Computed values

| crystal | symmetry | system | method | remark | surface energy per unit area [J/m2] |
|---|---|---|---|---|---|
| tetragonal magnesium scandium germanide (MgSc2Ge2) | P4/mbm | (1 0 0)-oriented surface, film 13.9 angstroms in thickness | r2SCAN+D3(BJ)-ATM | - | 1.67 |
| tetragonal Ti5Ru4Ga intermetallic | P4/mmm | (1 1 0)-oriented surface, film 8.7 angstroms in thickness | r2SCAN+SOC | - | 2.39 |
| orthorhombic gold silicide (Au4Si) | C2221 | (0 0 1)-oriented surface, film 11.7 angstroms in thickness | HSE12s | doubtful: it includes the strain energy of another functional's geometry | 0.89 |
| cubic ordered Ta0.5Nb0.5W | Fm-3m | (1 1 0)-oriented surface, film 6.8 angstroms in thickness | r2SCAN+SOC | - | 3.08 |
| tetragonal Ir2Rh intermetallic | I41/amd | (0 0 1)-oriented surface, film 5.7 angstroms in thickness | r2SCAN | - | 2.93 |
| MgRh3In2 | P-3m1 | (11-20) surface, 8.9 Å film | PBEsol | - | 1.69 |
| orthorhombic Ag2SiSeTe2 | Cmc21 | (0 1 0)-oriented surface, film 3.7 angstroms in thickness | HSE06 | - | 0.15 |
| cubic LiZrPtGa intermetallic | F-43m | (1 1 0)-oriented surface, film 4.4 angstroms in thickness | HSE12 | doubtful: it includes the strain energy of another functional's geometry | 1.73 |
| tetragonal VIr | - | (1 0 1)-oriented surface, film 8.7 angstroms in thickness | PBEsol | - | 2.62 |
| AgCd2AlS4 | I-42m | (100) surface, 5.7 Å film | PET-MAD-S 1.6 (machine-learned potential) | - | 0.71 |
| half-Heusler ZrIrAs | F-43m | (110) surface, 12.9 Å film | HSE12s | doubtful: it includes the strain energy of another functional's geometry | 1.88 |
| tetragonal ScGeTe | P4/nmm | (1 0 0)-oriented surface, film 5.7 angstroms in thickness | PBEsol | - | 1.17 |
| orthorhombic zirconium rhodium nitride (Zr3RhN) | Cmcm | (1 1 0)-oriented surface, film 9.4 angstroms in thickness | PET-MAD-S 1.6 (machine-learned potential) | - | 2.15 |
| rhombohedral indium sulfide (In2S3) | R-3c | (11-20)-oriented surface, film 13.1 angstroms in thickness | PBEsol+D3(BJ) | - | 0.87 |
| tetragonal titanium rhodium silicide (Ti2RhSi2) | P4/mbm | (1 0 0)-oriented surface, film 6.1 angstroms in thickness | HSE06 | doubtful: it includes the strain energy of another functional's geometry | 2.53 |
| La3IrPt | C2/m | (110) surface, 8.2 Å film | MACE-MPA-0 (machine-learned potential) | - | 0.77 |
| tetragonal TaPdZn2 intermetallic | P4/mmm | (1 1 0)-oriented surface, film 8.1 angstroms in thickness | r2SCAN+SOC | - | 1.85 |
| hexagonal strontium platinum antimonide (SrPtSb) | P-6m2 | (11-20)-oriented surface, film 11.3 angstroms in thickness | rev-vdW-DF2 | doubtful: it includes the strain energy of another functional's geometry | 0.93 |
| Sc3CP | Cmcm | (110) surface, 6.6 Å film | optPBE-vdW | doubtful: it includes the strain energy of another functional's geometry | 1.74 |
| Fe3B4 | Immm | (010) surface, 4.4 Å film | PET-OMat-S (machine-learned potential) | - | 2.77 |
| hexagonal strontium nickel germanide (SrNi3Ge2) | P63/mmc | (10-10)-oriented surface, film 3.5 angstroms in thickness | HISS | doubtful: it includes the strain energy of another functional's geometry | 1.68 |
| rhombohedral Co5NiCu intermetallic | R3m | (11-20)-oriented surface, film 4.9 angstroms in thickness | r2SCAN | - | 2.46 |
| SrPd2In | R-3m | (10-10) surface, 8.0 Å film | HSE12s+SOC | doubtful: it includes the strain energy of another functional's geometry | 0.91 |
| tetragonal Ni8In intermetallic | I4/mmm | (1 0 0)-oriented surface, film 7.6 angstroms in thickness | LDA | doubtful: it includes the strain energy of another functional's geometry | 2.97 |
| Ca2CdSb2 | Pnma | (001) surface, 8.7 Å film | HSE03 | doubtful: it includes the strain energy of another functional's geometry | 0.59 |
| orthorhombic CaZn2GaAl intermetallic | Imm2 | (1 0 0)-oriented surface, film 10.2 angstroms in thickness | PBEsol | - | 1.15 |
| cubic lanthanum oxide (LaO) | I-43m | (1 1 0)-oriented surface, film 10.5 angstroms in thickness | r2SCAN | - | 0.75 |
| Ir3PtAl4 | P4/mmm | (110) surface, 10.3 Å film | HSE06 | doubtful: it includes the strain energy of another functional's geometry | 2.27 |
| Y3AuAl3Si2 | P-62m | (10-10) surface, 12.0 Å film | r2SCAN+SOC | - | 1.11 |
| tetragonal indium gallium aluminum phosphide (InGa2Al2P5) | I-4m2 | (1 0 0)-oriented surface, film 5.9 angstroms in thickness | PBEsol | - | 0.93 |
| tetragonal TiCoPtGa intermetallic | I-4m2 | (1 0 0)-oriented surface, film 5.8 angstroms in thickness | PBEsol | - | 2.38 |
| Sc2Ni2Si | C2/c | (010) surface, 7.5 Å film | PBEsol | - | 1.86 |